crystal & system & method & remark & calculated bandgap (counting any defect levels) [eV] \\
\hline
zinc blende AlN with La on 16.7% of the cation sites & stress-free, one quasi-random Al40La8N48 cell & HSE06 on r2SCAN+rVV10 geometries & this method missed its lab check & 3.54 \\